{"compound": "thermally activated ALD of HfSi on the (210) plane of HfSi terminated by silicon (cell edges a > c > b), dosing HfBr4 and then SiH2I2", "system": "doses: 10 Pa for 2 s then 100 Pa for 10 s, with 5 s purges", "method": "a mean-field microkinetic model on r2SCAN+rVV10//rev-vdW-DF2 (worse than guessing on published processes)", "remark": "this model missed its lab check; some by-products' volatility is assumed; no growth of HfSi; that may be false, as this functional puts deposition too far uphill", "net Hf growth per cycle at 400 °C [atoms/nm²]": 0.00, "net Si growth per cycle at 400 °C [atoms/nm²]": 0.00}